crystal & case & functional & remark & principal ¹¹⁵In hyperfine coupling constant of smallest magnitude [MHz] & principal ¹¹⁵In hyperfine coupling constant of intermediate magnitude [MHz] & A(¹¹⁵In) principal value (largest in magnitude) [MHz] \\
\hline
c-In$_2$O$_3$ & osmium incorporated on the indium sublattice (OsIn), charge +1, spin 1, on the In site with 6 O at a mean 2.18 Å, about Ci symmetry, nucleus: In with 6 O at 2.12 to 2.29 Å, 3.36 Å from the atom with the most spin, mean of 2 alike & HSE06 & the isotropic part lacks core polarization & 105 & 105 & 115 \\